{"compound": "hcp Ru(10-10) under a thin melt-quenched SiOCH layer", "system": "layer of 63 atoms per nm², mean of 2 samples, cut with its top layer 0.78 Å above the next, 92 Å² surface cell", "method": "PBEsol + Boltzmann transport", "remark": "the same calculation in r2SCAN missed its lab check; a learned potential made the layer", "drift-momentum loss fraction 1 − p on electron scattering (specular = 0)": 0.811, "⟨Δρ·d⟩ per surface, average over current directions, thick film [μΩ cm nm]": 5.50, "Δρ·d per surface, thick-film limit, I ∥ [1-210] [μΩ cm nm]": 7.50, "Δρ·d per surface, thick-film limit, I ∥ [0001] [μΩ cm nm]": 3.51}
{"compound": "fcc Rh(110) under a thin melt-quenched Al2O3 layer", "system": "layer of 49 atoms per nm², mean of 2 samples, 123 Å² surface cell", "method": "LAK + Boltzmann transport", "remark": "the same calculation in r2SCAN missed its lab check; a learned potential made the layer", "drift-momentum loss fraction 1 − p on electron scattering (specular = 0)": 0.756, "⟨Δρ·d⟩ per surface, average over current directions, thick film [μΩ cm nm]": 4.49, "Δρ·d per surface, thick-film limit, I ∥ [1-10] [μΩ cm nm]": 3.52, "Δρ·d per surface, thick-film limit, I ∥ [001] [μΩ cm nm]": 5.47}
{"compound": "clean, flat (0001) facet of R-3c-structured Al5Mo with Al termination", "system": "primitive surface cell", "method": "r2SCAN + Boltzmann transport", "remark": "this method missed its lab check on pure metals", "drift-momentum loss fraction 1 − p on electron scattering (specular = 0)": 0.430, "resistivity increase due to surface scattering times film thickness, per surface, for thick films [μΩ cm nm]": 20.40, "surface diffuseness 1 − p of the unrelaxed structure (0 = fully specular)": 0.443, "(ρ − ρ_bulk)·d per surface of a thick film in the fully diffuse limit [μΩ cm nm]": 47.50}
{"compound": "Al-terminated A15 Mo3Al(111) with a flat, clean surface", "system": "primitive surface cell", "method": "LAK + Boltzmann transport", "remark": "the same calculation in r2SCAN missed its lab check on pure metals", "drift-momentum loss fraction 1 − p on electron scattering (specular = 0)": 1.158, "resistivity increase due to surface scattering times film thickness, per surface, for thick films [μΩ cm nm]": 26.18, "surface diffuseness 1 − p of the unrelaxed structure (0 = fully specular)": 1.179, "(ρ − ρ_bulk)·d per surface of a thick film in the fully diffuse limit [μΩ cm nm]": 22.62}